## Ba3Sr in Fm-3m
DFT (PBE) results
E_form: 0.00 eV atom⁻¹